Calculated properties

PBEsol predicts that NaTlO2 (space group R3m) (remark: without LO-TO splitting) has a highest zone-center phonon frequency of 424 cm⁻¹. N12-SX predicts that NbMoSeTe3 (space group P3m1) (+1.5% biaxial strain in the (0001) plane) has a net magnetic moment of 0.09 μB per atom. PBEsol gives orthorhombic AlCu2Ag (space group Ama2, orthorhombic) a resistivity at 300 K of 5.7 μΩ cm. r2SCAN predicts that chalcopyrite CdSiAs2 (space group I-42d) (+1% biaxial strain in the (100) plane) has an energy relative to the unstrained cell of 1.470 meV/atom and a mean in-plane stress, positive in tension of 0.972 GPa. PBEsol gives cubic Mg4SrRb (space group F-43m, cubic) a resistivity times mean free path, ρλ (mean over directions) of 16.88 10⁻¹⁶ Ω m², a Poisson's ratio (Hill average) of 0.267, a longitudinal speed of sound in a polycrystal of 3.997 km/s, a transverse speed of sound in a polycrystal of 2.253 km/s and an elastic Debye temperature of 233.6 K. r2SCAN gives trigonal Co2ZrP2 (space group P-3m1, trigonal) (+2% uniaxial strain along [11-20]) a density of states within about 0.2 eV of the Fermi level of 0.808 states/eV per atom, an energy relative to the unstrained cell of 3.479 meV/atom and a uniaxial stress, positive in tension of 4.072 GPa. PET-MAD-S 1.6 (machine-learned potential) gives cubic Sn2Rh (space group Fm-3m, cubic) a longitudinal speed of sound in a polycrystal of 3.987 km/s, a transverse speed of sound in a polycrystal of 1.910 km/s and an elastic Debye temperature of 231.2 K. TPSS gives tetragonal HfInPd2 (space group P4/mmm, tetragonal) (on the lattice of Pd2InAl) a density of states within about 0.2 eV of the Fermi level of 0.684 states/eV per atom and a mean Fermi velocity of 4.601 10⁵ m/s. PBEsol predicts that ZrTiGe2O8 (space group Immm) has an elastic Debye temperature of 688.0 K. r²SCAN+rVV10 gives monoclinic WNi3B4 (space group Cm, monoclinic) a volume of 8.7 Å³ per atom. r²SCAN+SOC gives tetragonal Li4Au (space group I4/mmm, tetragonal) (on the lattice of AuMg4) a calculated band gap of 0.00 eV. r²SCAN+D3(BJ) gives Hf5S3Se5Te2 (space group P3m1) (+1.5% biaxial strain in the (0001) plane) a density of states within about 0.4 eV of the Fermi level of 0.180 states/eV per atom, an energy relative to the unstrained cell of 4.924 meV/atom and a mean in-plane stress, positive in tension of 1.990 GPa. r2SCAN predicts that tetragonal Nb5Ta2Ti (space group I4/mmm, tetragonal) has a resistivity at 300 K of 32.5 μΩ cm. rVV10 predicts that trigonal Pt2TiS3Se3 (space group P3m1, trigonal) (-3% biaxial strain in the (0001) plane) has a lowest optical phonon at the zone centre (negative if imaginary) of 18.14 cm⁻¹. r2SCAN gives La2NiAg (space group P4/mmm) a volume of 24.8 Å³ per atom. PBEsol predicts that Ca4Sn2SeS7 (space group Pm) has a longitudinal speed of sound in a polycrystal of 5.197 km/s, a transverse speed of sound in a polycrystal of 2.905 km/s and an elastic Debye temperature of 340.6 K. SevenNet-l3i5 (machine-learned potential) predicts that trigonal Al2Pt2Rh (space group P-3m1, trigonal) has a volume of 15.6 Å³ per atom. MACE-MPA-0 (machine-learned potential) predicts that Rh4NiAu (space group P4/mmm) (remark: without LO-TO splitting) has a highest zone-center phonon frequency of 214 cm⁻¹. PET-OMat-S (machine-learned potential) predicts that YNi4In (space group F-43m) has a longitudinal speed of sound in a polycrystal of 4.953 km/s, a transverse speed of sound in a polycrystal of 2.592 km/s and an elastic Debye temperature of 353.9 K. PBEsol gives Zn3PI3 (space group Pm) (-2.4% uniaxial strain along [100]) (remark: without LO-TO splitting) a highest zone-center phonon frequency of 385 cm⁻¹. PBEsol predicts that InB4P4Sb (space group I-4) (remark: without LO-TO splitting) has a highest zone-center phonon frequency of 710 cm⁻¹. N12 predicts that RbScO2 (space group I-42d) has a calculated band gap of 3.82 eV. r2SCAN predicts that hexagonal Al3AuY3Si2 (space group P-62m, hexagonal) has a density of states within about 0.2 eV of the Fermi level of 0.479 states/eV per atom. WC gives Ba3SrTaNbS9 (space group P3m1) (remark: doubtful: it includes the strain energy of another functional's geometry) a formation energy of -1.57 eV per atom.